Within DFT-PBEsol, the cation-first GaInP2-on-Ga4PAs3 heterojunction at a strain of +0% is found to have an unsigned barrier strain of 0.946 %.
LiBr·H2O (No. 63) was studied in DFT (r2SCAN), where its r2SCAN high-frequency relative permittivity equals 2.80.
MgPo2Sc2Te2 (No. 166) was studied in DFT-PBEsol, where its V/N equals 29.5 Å^3/atom.
Within DFT (r2SCAN), MgAl2SiO6 (R3) is found to have a formation energy from the elements of -3.09 eV per atom.